Computed values

Within r2SCAN + T-matrix and Boltzmann transport, a Ni substitutional on C (Ni_{C}) in 4H-SiC (4H phase, Ni displaced from the quasi-cubic C site into an interstitial-vacancy-like geometry, +2 charge state, 1×10²⁰ defects per cm³, without phonon-electron scattering, isotropic average) (remark: this method missed its lab check on dopants that give free carriers; the defect's scattering is probably a little low) is found to have a phonon thermal conductivity at 300 K with defect-induced force-constant changes but no mass difference of 163 W/m·K.
A Ru substitutional on Ga (Ru_{Ga}) in zinc blende GaAs (1×10²⁰ cm⁻³ of defects in the +1 charge state, neglecting phonon-carrier scattering) was studied in HSE06 (partly with r2SCAN force constants) + T-matrix and Boltzmann transport (remark: the same calculation in r2SCAN missed its lab check on dopants that give free carriers; the defect's scattering is probably a little low; from a small supercell, whose images affect the defect strongly), where its lattice thermal conductivity κ_L at 300 K for a boundary mean free path of 20 nm equals 6.48 W/m·K, its lattice thermal conductivity κ_L at 300 K for a boundary mean free path of 100 nm equals 14.2 W/m·K and its lattice thermal conductivity κ_L at 300 K for a boundary mean free path of 1000 nm equals 27.0 W/m·K.
Within PBEsol (partly with r2SCAN force constants) + T-matrix and Boltzmann transport, the Cu interstitial (Cuᵢ) in hexagonal GaN (1×10²⁰ cm⁻³ of defects in the +1 charge state, neglecting phonon-carrier scattering) (remark: the same calculation in r2SCAN missed its lab check on dopants that give free carriers; the defect's scattering is probably a little low) is found to have a κ_L (⊥ c, 300 K) of 105 W/m·K and a phonon thermal conductivity parallel to the c-axis at T = 300 K of 101 W/m·K.
Within HSE06 (partly with r2SCAN force constants) + T-matrix and Boltzmann transport, a substitutional O impurity (O_{Ge}) in Ge-I (neutral, O relaxed off-center, defect concentration 1 × 10²⁰ cm⁻³) (remark: the same calculation in r2SCAN missed its lab check; from a small supercell, whose images affect the defect strongly; rough, as an atom is too loosely held to be harmonic; rough, as it relaxed to another structure than r2SCAN's; that move may be an artifact of one k-point; rough, as its distortion may be an artifact of one k-point) is found to have a κ_lat at 300 K with the defects modeled as pure mass disorder of 57.7 W/m·K and a phonon thermal conductivity at 300 K with defect-induced force-constant changes but no mass difference of 18.5 W/m·K.
An As substitutional on O (As_{O}) in beta-Ga₂O₃ (space group C2/m) (threefold-coordinated O site with two tetrahedral Ga neighbors, +1 charge state, free-carrier scattering neglected, defect concentration 1×10²⁰ cm⁻³, lattice parameters b < c < a) was studied in HSE06 (partly with r2SCAN force constants) + T-matrix and Boltzmann transport (remark: the same calculation in r2SCAN missed its lab check on dopants that give free carriers; the defect's scattering is probably a little low), where its a-axis phonon thermal conductivity at 300 K equals 9.72 W/m·K, its lattice contribution to the thermal conductivity along [010] at 300 K equals 14.9 W/m·K and its lattice thermal conductivity perpendicular to the ab plane at 300 K equals 13.0 W/m·K.
B on N's site in beta-Si3N4 (space group P63/m) (2c (on the threefold axis) N site, neutral, B relaxed off the site, 1e20 defects/cm³, averaged over directions) was studied in HSE06 (partly with r2SCAN force constants) + T-matrix and Boltzmann transport (remark: the same calculation in r2SCAN missed its lab check; this method makes the pure crystal's conductivity far too high), where its lattice thermal conductivity κ_L at 300 K for a boundary mean free path of 20 nm equals 19.9 W/m·K, its lattice thermal conductivity κ_L at 300 K for a boundary mean free path of 100 nm equals 43.5 W/m·K and its lattice thermal conductivity κ_L at 300 K for a boundary mean free path of 1000 nm equals 86.9 W/m·K.
Within HSE06 (partly with r2SCAN force constants) + T-matrix and Boltzmann transport, the Cu interstitial (Cuᵢ) in cubic BN (space group F4̄3m) (q = -1, no scattering by free electrons or holes) (remark: the same calculation in r2SCAN missed its lab check on dopants that give free carriers; the defect's scattering is probably a little low; rough, as it's largely extrapolated to long waves; from a small supercell, whose images affect the defect strongly) is found to have a lattice part of the thermal conductivity at 300 K with 1 × 10²¹ defects per cm³ of 78.3 W/m·K.
A vacancy on P's site in zinc blende BP (q = +1, no scattering by free electrons or holes) was studied in r2SCAN + T-matrix and Boltzmann transport (remark: this method missed its lab check on dopants that give free carriers; a lower structure may have been missed; this charge state may not be the stable one), where its lattice thermal conductivity at 300 K for a defect concentration of 1 × 10¹⁷ cm⁻³ equals 471 W/m·K, its κ_ph (T = 300 K, n_def = 1 × 10¹⁸ cm⁻³) equals 452 W/m·K, its lattice thermal conductivity κ_l (300 K, 1e19 defects/cm³) equals 341 W/m·K, its lattice thermal conductivity κ_L (300 K, 1e20 defects/cm³) equals 148 W/m·K and its lattice part of the thermal conductivity at 300 K with 1 × 10²¹ defects per cm³ equals 47.2 W/m·K.
A Hf substitutional on In (Hf_{In}) in zinc blende InP (space group F4̄3m) (q = +1, no scattering by free electrons or holes) was studied in PBEsol (partly with r2SCAN force constants) + T-matrix and Boltzmann transport (remark: the same calculation in r2SCAN missed its lab check on dopants that give free carriers; the defect's scattering is probably a little low), where its lattice thermal conductivity at 300 K for a defect concentration of 1 × 10¹⁷ cm⁻³ equals 51.0 W/m·K, its κ_ph (T = 300 K, n_def = 1 × 10¹⁸ cm⁻³) equals 49.9 W/m·K, its lattice thermal conductivity κ_l (300 K, 1e19 defects/cm³) equals 42.0 W/m·K, its lattice thermal conductivity κ_L (300 K, 1e20 defects/cm³) equals 23.3 W/m·K and its lattice part of the thermal conductivity at 300 K with 1 × 10²¹ defects per cm³ equals 9.86 W/m·K.
Within r2SCAN + T-matrix and Boltzmann transport, the Zn interstitial (Znᵢ) in α-Al₂O₃ (space group R3̄c) (defects of charge +2 at 1×10²⁰ cm⁻³, no scattering by free electrons or holes, mean over crystal directions) (remark: this method missed its lab check on dopants that give free carriers; the defect's scattering is probably a little low) is found to have a lattice thermal conductivity κ_L at 300 K with the defect modeled as a massless force-constant perturbation of 31.2 W/m·K.
Within r2SCAN + T-matrix and Boltzmann transport, interstitial N in diamond cubic Si (space group Fd-3m) (charge +1, no free-carrier scattering, 1e20 defects/cm³) (remark: this method missed its lab check on dopants that give free carriers; rough, as an atom is too loosely held to be harmonic) is found to have a lattice thermal conductivity κ_L at 300 K for a boundary mean free path of 20 nm of 13.5 W/m·K, a lattice thermal conductivity κ_L at 300 K for a boundary mean free path of 100 nm of 25.8 W/m·K and a lattice thermal conductivity κ_L at 300 K for a boundary mean free path of 1000 nm of 38.3 W/m·K.
The As interstitial (Asᵢ) in cubic diamond (C) (net charge: +2, unpaired electrons: 1, free-carrier scattering omitted) was studied in HSE06 (partly with r2SCAN force constants) + T-matrix and Boltzmann transport (remark: the same calculation in r2SCAN missed its lab check on dopants that give free carriers; leaves out scattering by the defect's spin or reorientation; rough, as it's largely extrapolated to long waves; from a small supercell, whose images affect the defect strongly), where its lattice part of the thermal conductivity at 300 K with 1 × 10²¹ defects per cm³ equals 128 W/m·K.
A Ba substitutional on Mg (Ba_{Mg}) in cubic MgO (space group Fm3̄m) (neutral, defect concentration 1 × 10²⁰ cm⁻³) was studied in HSE06 (partly with r2SCAN force constants) + T-matrix and Boltzmann transport (remark: the same calculation in r2SCAN missed its lab check), where its lattice thermal conductivity κ_L at 300 K for a boundary mean free path of 20 nm equals 15.0 W/m·K, its lattice thermal conductivity κ_L at 300 K for a boundary mean free path of 100 nm equals 21.7 W/m·K and its lattice thermal conductivity κ_L at 300 K for a boundary mean free path of 1000 nm equals 27.5 W/m·K.
A Be substitutional on Zn (Be_{Zn}) in zinc blende ZnSe (space group F4̄3m) (neutral, defect concentration 1 × 10²⁰ cm⁻³) was studied in HSE06 (partly with r2SCAN force constants) + T-matrix and Boltzmann transport (remark: the same calculation in r2SCAN missed its lab check; a lower structure may have been missed; this charge state may not be the stable one), where its κ_lat at 300 K with the defects modeled as pure mass disorder equals 15.6 W/m·K and its phonon thermal conductivity at 300 K with defect-induced force-constant changes but no mass difference equals 16.0 W/m·K.
B on As's site in zinc-blende InAs (space group F-43m) (charge -2, no free-carrier scattering, 1e20 defects/cm³) was studied in PBEsol (partly with r2SCAN force constants) + T-matrix and Boltzmann transport (remark: the same calculation in r2SCAN missed its lab check on dopants that give free carriers; the defect's scattering is probably a little low; the host's gap nearly or wholly closes in this functional), where its phonon thermal conductivity at 300 K with defect-induced force-constant changes but no mass difference equals 16.1 W/m·K.
A Si substitutional on P (Si_{P}) in zinc blende AlP (space group F4̄3m) (1×10²⁰ cm⁻³ of defects in the -1 charge state, neglecting phonon-carrier scattering) was studied in HSE06 (partly with r2SCAN force constants) + T-matrix and Boltzmann transport (remark: the same calculation in r2SCAN missed its lab check on dopants that give free carriers; the defect's scattering is probably a little low; the change in the bonds probably reaches beyond the atoms calculated), where its lattice thermal conductivity κ_L at 300 K for a boundary mean free path of 20 nm equals 13.1 W/m·K, its lattice thermal conductivity κ_L at 300 K for a boundary mean free path of 100 nm equals 31.4 W/m·K and its lattice thermal conductivity κ_L at 300 K for a boundary mean free path of 1000 nm equals 62.8 W/m·K.
Within r2SCAN + T-matrix and Boltzmann transport, a Ge substitutional on In (Ge_{In}) in rhombohedral ZnInGaO₄ (space group R3m) (modeled as ordered, 1 x 10^20 defects per cm^3 of charge +1, ignoring phonon scattering by free carriers, mean over all directions) (remark: this method missed its lab check on dopants that give free carriers; the defect's scattering is probably a little low; the real, disordered material conducts heat much less well) is found to have a lattice thermal conductivity κ_L at 300 K for a boundary mean free path of 20 nm of 5.35 W/m·K, a lattice thermal conductivity κ_L at 300 K for a boundary mean free path of 100 nm of 9.45 W/m·K and a lattice thermal conductivity κ_L at 300 K for a boundary mean free path of 1000 nm of 16.1 W/m·K.
Within HSE06 (partly with r2SCAN force constants) + Boltzmann transport (3- and 4-phonon scattering), monoclinic HfO₂ (mean over all directions) (remark: not checked against measurements; the host's anharmonic force constants fit less well than usual) is found to have a lattice thermal conductivity at 300 K without isotope scattering of 13.1 W/m·K.
Within r2SCAN + T-matrix and Boltzmann transport, a P substitutional on O (P_{O}) in B4 ZnO (defects of charge -1 at 1×10²⁰ cm⁻³, no scattering by free electrons or holes, mean over crystal directions) (remark: this method missed its lab check on dopants that give free carriers; the change in the bonds probably reaches beyond the atoms calculated) is found to have a κ_lat at 300 K with the defects modeled as pure mass disorder of 47.6 W/m·K.
Within r2SCAN + T-matrix and Boltzmann transport, an Au substitutional on Al (Au_{Al}) in w-AlN (charge state +1, 3 unpaired electrons, free-carrier scattering neglected, defect concentration 1 × 10²⁰ cm⁻³, directionally averaged) (remark: this method missed its lab check on dopants that give free carriers; the defect's scattering is probably a little low; leaves out scattering by the defect's spin or reorientation) is found to have a lattice thermal conductivity κ_L at 300 K for a boundary mean free path of 20 nm of 28.7 W/m·K, a lattice thermal conductivity κ_L at 300 K for a boundary mean free path of 100 nm of 59.4 W/m·K and a lattice thermal conductivity κ_L at 300 K for a boundary mean free path of 1000 nm of 89.1 W/m·K.
Within HSE06 (partly with r2SCAN force constants) + T-matrix and Boltzmann transport, a Cu substitutional on In (Cu_{In}) in bixbyite In₂O₃ (In site with S₆ symmetry, neutral charge state, 2 unpaired electrons) (remark: the same calculation in r2SCAN missed its lab check; leaves out scattering by the defect's spin or reorientation) is found to have a lattice thermal conductivity at 300 K for a defect concentration of 1 × 10¹⁷ cm⁻³ of 12.8 W/m·K, a κ_ph (T = 300 K, n_def = 1 × 10¹⁸ cm⁻³) of 12.8 W/m·K, a lattice thermal conductivity κ_l (300 K, 1e19 defects/cm³) of 12.7 W/m·K, a lattice thermal conductivity κ_L (300 K, 1e20 defects/cm³) of 12.3 W/m·K and a lattice part of the thermal conductivity at 300 K with 1 × 10²¹ defects per cm³ of 10.1 W/m·K.
Ni on Si's site in zinc-blende GeSi (space group F-43m) (ordered model, neutral) was studied in r2SCAN + T-matrix and Boltzmann transport (remark: this method missed its lab check; rough, as it's largely extrapolated to long waves; rough, as its electronic state depends on the k-points; the real, disordered material conducts heat much less well), where its lattice part of the thermal conductivity at 300 K with 1 × 10²¹ defects per cm³ equals 5.05 W/m·K.
The Al interstitial (Alᵢ) in zinc blende BAs (1×10²⁰ cm⁻³ of defects in the +1 charge state, neglecting phonon-carrier scattering) was studied in r2SCAN + T-matrix and Boltzmann transport (remark: this method missed its lab check on dopants that give free carriers; rough, as its electronic state depends on the k-points), where its lattice thermal conductivity κ_L at 300 K with the defect modeled as a massless force-constant perturbation equals 132 W/m·K.